First-principles data

Formula, Symmetry, System, Theory, Density of states N(E) averaged over approximately EF ± 0.4 eV [states/eV per atom]
monoclinic ordered Zr₀.₅Ti₀.₅Ni₂Si₆, C2/m, -, HSE06, 0.300
MAX-phase Ti₂GaC, -, "Ru incorporated on the Ti sublattice, 1 in every 16 substituted", r2SCAN, 0.420